Calculated properties

| compound | space group | method | F<sub>vib</sub> including zero-point energy at 50 K [meV atom⁻¹] | F<sub>vib</sub> including zero-point energy at 100 K [meV atom⁻¹] | F<sub>vib</sub> including zero-point energy at 200 K [meV atom⁻¹] | F<sub>vib</sub> including zero-point energy at 298 K [meV atom⁻¹] | F<sub>vib</sub> including zero-point energy at 600 K [meV atom⁻¹] | F<sub>vib</sub> including zero-point energy at 1000 K [meV atom⁻¹] |
|---|---|---|---|---|---|---|---|---|
| LaPS<sub>4</sub> | I4<sub>1</sub>/acd, tetragonal | r2SCAN+rVV10 | 46 | 43 | 27 | 2 | -114 | -325 |
| NbSe<sub>2</sub>Br<sub>2</sub> | C2/m, monoclinic | r2SCAN+rVV10 | 29 | 24 | 2 | -30 | -172 | -421 |
| Zn<sub>2</sub>TaN<sub>3</sub> | Cmc2<sub>1</sub>, orthorhombic | r²SCAN | 67 | 65 | 54 | 36 | -56 | -232 |
| SrZnAs<sub>2</sub>O<sub>7</sub> | P2<sub>1</sub>/c, monoclinic | r²SCAN | 71 | 69 | 58 | 40 | -50 | -224 |
| Cs<sub>3</sub>InO<sub>3</sub> | P2<sub>1</sub>/c, monoclinic | r2SCAN+rVV10 | 33 | 26 | 1 | -34 | -183 | -439 |
| L21 Pd<sub>2</sub>MnSn | - | r²SCAN | 22 | 16 | -10 | -48 | -206 | -476 |
| ordered In<sub>0.5</sub>Al<sub>0.5</sub>N | I-42d, tetragonal | r²SCAN | 80 | 79 | 72 | 58 | -15 | -166 |
| Er(OH)3 | P63/m | r²SCAN | 165 | 164 | 157 | 145 | 77 | -59 |
| Mn<sub>3</sub>Al<sub>2</sub>Si<sub>3</sub> | P-1, triclinic | r²SCAN | 51 | 49 | 39 | 21 | -76 | -262 |
| TlNdSe<sub>2</sub> | R-3m, rhombohedral | r2SCAN+rVV10 | 16 | 8 | -23 | -67 | -244 | -540 |
| lithium selenate | R-3, rhombohedral | r²SCAN | 79 | 77 | 69 | 54 | -25 | -183 |
| BaCd<sub>2</sub>P<sub>2</sub> | P-3m1, trigonal | r2SCAN+rVV10 | 27 | 22 | -1 | -35 | -181 | -436 |
| AsSBr | P2<sub>1</sub>/c, monoclinic | r2SCAN+rVV10 | 30 | 24 | 1 | -33 | -179 | -431 |
| α-dirubidium telluride | Pnma, orthorhombic | r2SCAN+rVV10 | 9 | -3 | -43 | -95 | -300 | -632 |
| RbNa<sub>2</sub>NbO<sub>4</sub> | I-42m, tetragonal | r²SCAN | 54 | 51 | 36 | 13 | -96 | -297 |
| Li<sub>2</sub>FeBr<sub>4</sub> | Cmmm, orthorhombic | r2SCAN+U | 25 | 19 | -4 | -39 | -190 | -450 |